Calculations on an O vacancy near the interface of HfO2/SiO2 on Si(001) (in amorphous HfO2, 3.6 Å away from interface 3, which is the second interface between SiO2 and HfO2, with 3 bonds to Hf) with DFT-HSE06 (remark: one site in one model; shallow levels aren't counted; a lower structure may be missing) yield a thermodynamically stable charge state with the Fermi level at the Si valence band maximum of 2 e and an equilibrium defect charge for the Fermi level at E_C of Si of 0.00 e.
With RPBE on r2SCAN geometries, we obtain for a recoil event initiated on the phosphorus sublattice of indium phosphide [F-43m] (PKA bonded to 4 In, 144-atom supercell, T = 0 K, recoil about 3° off [111] and 68° from the direction to a bonded neighbor, impact parameter 2.2 Å with the In atom 4.4 Å ahead, single trajectory at a PKA energy of 9.09 eV) (remark: not checked against measurements) a stored energy E_stored of the displacement damage after structural relaxation of 4.62 eV.
With r2SCAN molecular dynamics, we obtain for the recoil ejection of HfCl from the surface of hydroxylated monoclinic HfO2(001), with 7.6 bridging OH per nm², then modified (OH replaced by Cl: 0.9 per nm²) (E_kick = 18.21 eV away from the surface along its normal, on HfCl as a whole incl. bridging ligands, single run, 5 Hf-O and 1 Cl-Hf anchoring bonds, Hf 1.80 Å below the topmost atom, 1.06 nm² cell, 0 K, fragment tracked as kicked atoms with attached ligands, dissociated ones removed) (remark: may be off, as the trajectory didn't conserve energy well) a kinetic energy of the departing fragment along the surface normal at t = 13.3 fs of 16.09 eV, a kinetic energy of the departing fragment along the surface normal at t = 26.8 fs of 13.28 eV, a kinetic energy of the departing fragment along the surface normal at t = 41.8 fs of 10.52 eV, a kinetic energy of the departing fragment along the surface normal at t = 59.8 fs of 7.71 eV, a kinetic energy of the departing fragment along the surface normal at t = 80.8 fs of 4.64 eV and a kinetic energy of the departing fragment along the surface normal at t = 107.8 fs of 3.14 eV.
With r2SCAN+rVV10, we obtain for the band of the rock of CH3 bonded to Si (mixed with the antisymmetric Si-C stretch of CH3 bonded to Si; motion of the slab's own bonds; the 3rd highest in wavenumber of 3 such; 2 modes per cell) at the reacting site before the step O-SiMe3* + SiH2Cl2 → O-SiH2Cl* + SiMe3Cl (earlier: SiMe3(NMe2) binds at O-H and loses NMe2 as HNMe2) on hydroxylated α-cristobalite SiO2(101) (single silanols, 4.9 OH/nm²) (1.6 nm² surface cell) (remark: such values missed their lab check in r2SCAN+rVV10; less sure, as it couples to atoms that were held) a min. harmonic freq. in the band of 665 1/cm and a harmonic wavenumber of the highest mode in the band of 694 1/cm.
Calculations on Os at the Zr position in monoclinic zirconia (charge +1, spin 3/2, about C1 symmetry, nucleus: Os with 6 O at 1.90 to 2.04 Å, part of the defect and with the most spin) with DFT-HSE06 yield a N↑ − N↓ in the atom's Voronoi cell of 2.122 electrons, a site-projected net spin of s character (PAW sphere) of 0.116 electrons, a PAW-sphere p spin population of the atom of 0.018 electrons, a d contribution to the site's PAW-sphere spin magnetisation of 2.119 electrons and a f-orbital spin population in the atom's PAW sphere of -0.016 electrons.
With RPBE-D3(0) on r2SCAN+rVV10 geometries, we obtain for one Kr atom on free-standing monolayer h-BN with a 13-atom hole (the three rings about one B) whose 9 rim atoms each carry one H (remark: r2SCAN+rVV10 missed its lab check on the few such cases measured) a physisorption energy (negative if bound) of -0.161 eV.
Calculations on one Ga atom on free-standing monolayer 1H-WS2 with O in place of one S of the upper face (where it lands from below) with r2SCAN+rVV10 (remark: this method missed its lab check) yield a vertical displacement from the sheet midplane, upward positive of -3.47 angstrom.
Calculations on vanadium at the Mg position in ordered Mg0.25Zn0.75Se [P-43m] (alloy with ordered site occupancies) with DD-RSH-CAM yield a nearest-neighbour V–Se distance, charge state +1 of 2.45 angstrom, an off-center displacement of V (charge state +1) of 0.01 angstrom, a nearest-neighbour V–Se distance, charge state 0 of 2.55 angstrom and an off-center displacement of V (charge state 0) of 0.15 angstrom.